Simulation summary

When Na14 S9 Zn2 in P-3, no. 147 is calculated with r²SCAN, the electron mass (in the ab plane) is 0.31 m_e and the electron mass (along c) is 0.32 m_e.
When B1 Na3 O7 P1 V1 in P21/m, no. 11 is calculated with r2SCAN+U, the electron mass (along b) is 4.3 m_e.
When Bi3 Ga1 Se6 in Cmc21, no. 36 is calculated with r2SCAN+rVV10, the electron mass (along a) is 0.20 m_e, the electron mass (along b) is 0.28 m_e and the electron mass (along c) is 0.93 m_e.
We ran r2SCAN+rVV10 on C10H14N2O6 in C2, no. 5 and found that its electron mass (along c) is 2.0 m_e.
When Mg1 O5 Ti2 in Cmc21, no. 36 is calculated with r²SCAN, the electron mass (along a) is 1.0 m_e and the electron mass (along c) is 3.1 m_e.
When C14H24Br3CoN4 in P-1, no. 2 is calculated with r2SCAN+rVV10, the electron mass (at 7° from the normal to the bc plane) is 3.9 m_e, the electron mass (at 14° from c) is 4.9 m_e and the electron mass (at 12° from the normal to the ac plane) is 6.6 m_e.
When ordered SrTe0.5Se0.5 in R-3m, no. 166 is calculated with r2SCAN+rVV10, the electron mass (in the ab plane) is 0.37 m_e and the electron mass (along c) is 0.38 m_e.
We ran r²SCAN on Ag1 O4 Rb1 Se1 in P63, no. 173 and found that its electron mass (in the ab plane) is 0.45 m_e and its electron mass (along c) is 0.57 m_e.